Simulation summary

r2SCAN+rVV10 predicts that the reaction Al(hfac)3* → Al vacancy + Al(hfac)3(g) at a top Al atom (originally bonded to 5 F) on α-AlF₃(112̄0) (1.39 nm² cell) (remark: not checked against measurements; a state may be metastable) has an E_des of the etch product of 3.62 eV.
rev-vdW-DF2//r2SCAN+rVV10 predicts that the reaction OH(surface) + HCl(g) → Cl(surface) + H2O(g) on MgO(111) pre-hydroxylated to 13.1 bridging OH/nm², with 9.8 OH/nm² subsequently displaced by Cl (0.92 nm² cell) (remark: not checked against measurements; a rebuilt layer, which a real surface needn't reach; this coverage is unstable against its neighbours, or a lower structure was missed) has a mean energy change of the reaction on going from zero to this coverage of 0.34 eV and a mean ΔE_rxn from 6.6 nm⁻² up to this coverage of 0.65 eV.
rev-vdW-DF2 gives S-site F in free-standing GaS single layer (remark: not checked against measurements) a formation energy in the neutral charge state with gas-phase F₂ and α-S as references of -0.76 eV.
r2SCAN+rVV10//rev-vdW-DF2 gives the reaction SiHBr* → SiH* + Br* on Si-terminated ZrSi2(021) (axes c < a < b) (remark: the same calculation in rev-vdW-DF2 missed its lab check) an energy barrier for the surface reaction from the adsorbed initial state of 0.32 eV.
LAK on r2SCAN geometries gives an O atom (bonded to 1 Ga and 2 Zn; 2.48 Å from the defect) at interstitial H (charge -1; as H on metal; nearest metals Ga at 1.7 Å, In at 1.9 Å, Zn at 2.7 Å, In at 3.1 Å and Zn at 3.2 Å) in amorphous phase of In-Ga-Zn-O with 1:1:2 cation stoichiometry (remark: such values missed their lab check; a learned potential made the glass; usually not the lowest form at this charge) a C_Q(¹⁷O) of 4.60 MHz.
PBEsol on HSE06 geometries gives the As_Si-Oᵢ complex in 4H-SiC (4H polytype, charge 0, spin 1/2, on the quasi-cubic site of Si, about C1 symmetry, nucleus: C with 4 Si at 1.88 to 1.90 Å, 3.6 Å from the atom with the most spin) (remark: this charge is never the stable one; probably depends on the cell's size) an A_iso(¹³C) of 32.6 MHz, an axial component b of the carbon-13 hyperfine tensor (A∥ = a + 2b) of 0.23 MHz and a spin density integrated over the atom's Voronoi cell of 0.007 electrons.
LAK on r2SCAN geometries gives an O atom (bonded to 3 In and 1 Ga; to 2 In and 1 Ga without the defect; 3.74 Å from the defect) at interstitial H (charge -1; as a hydroxyl; nearest metals In at 2.6 Å, In at 2.6 Å, In at 2.8 Å, Zn at 3.1 Å and In at 3.2 Å) in amorphous phase of In-Ga-Zn-O with 2:2:1 cation stoichiometry (remark: such values missed their lab check; a learned potential made the glass; metals trap two of the electrons, and in HSE06 such forms are almost never as stable as charge +1; includes a lasting rearrangement of the glass) a C_Q(¹⁷O) of -4.36 MHz.
r2SCAN+rVV10 predicts that Cl₂/h-BN (freestanding monolayer) (coverage 0.74 per nm², intact) has a closest-contact distance between adsorbate Cl and surface N atoms not bonded to each other of 2.77 Å and a largest change in Cl-Cl bond length on adsorption of 0.029 Å.
r2SCAN ΔSCF on r2SCAN+rVV10 geometries gives a C atom (bonded to 3 F and C; C-F 1.34 to 1.35 Å, C-C 1.53 Å) of intact adsorbed hexafluoroacetylacetone (enol) on NH₂/NH-terminated β-Si₃N₄(0001) with 6.0 NH₂ nm⁻² and 6.0 NH nm⁻² (coverage 0.67 per nm²) (remark: not checked against measurements; at best metastable, as a reacted form is lower; less sure, as electrons probably drifted into a level that the hole pulls down) a C 1s core-electron binding energy shift (ΔCEBE) relative to isolated Hhfac (C attached to 3 F and C, bonds to non-H atoms of 1.32, 1.34, 1.35 and 1.54 Å) of -3.16 eV and a final-state (screening) part of the C 1s shift (relative to C bonded to 3 F and C in gaseous Hhfac, 1.32, 1.34, 1.35 and 1.54 Å from its heavy neighbours) of -0.92 eV.
HSE06 ΔSCF on r2SCAN+rVV10 geometries predicts that an N atom (in C7H11HfN; bonded to 2 C and Hf, and to Hf of the surface) of the adsorbed product of the step O-H* + O-Hf(C5H5)(NMe2)2* → (O)2Hf(C5H5)(NMe2)* + HNMe2 (earlier: HfCp(NMe2)3 binds at O-H and loses NMe2 as HNMe2) on OH-terminated m-HfO₂(1̄11) (terminal OH: 2.3 nm⁻², bridging OH: 2.3 nm⁻²) (coverage 0.76 per nm²) (remark: not checked against measurements; the product may have lower forms) has a N 1s core-level shift (CLS) from the N site with 2 C and one Hf as bonded neighbors in gas-phase Hf(C5H5)(NMe2)3 of 0.18 eV.
HSE06 + transition-state theory with a kT/h prefactor predicts that regular silicon-silicon bond near the interface of SiO₂ on Si(001) (0.2 Å into the amorphous SiO2 from interface 2, total charge 0, reaction: Si-Si + HF → Si-F + H-Si) (remark: one path at one site in one model; more than one step, with one saddle converged; not checked against measurements) has a decadic logarithm of the forward rate constant in 1/s, corrected for zero-point energy, at 125 °C of 2.0, a decadic logarithm of the forward rate constant in 1/s, corrected for zero-point energy, at 400 °C of 6.7, a log10 of the reverse-reaction rate per second with zero-point vibrational energy correction, 125 °C of -13.2 and a log10 of the reverse-reaction rate per second with zero-point vibrational energy correction, 400 °C of -2.3.
r2SCAN-D4//ωB97X-D3(BJ) gives an intermediate of the gas-phase insertion Ti(N(CH3)2)2Cl2 + SiH2 → Ti(N(CH3)2)2(SiH2Cl)Cl (singlet, with both the old and the new bonds, off the path) (remark: not checked against measurements) an enthalpy minus the summed enthalpies of the isolated reactants, all at 298 K of -111.8 kJ mol⁻¹.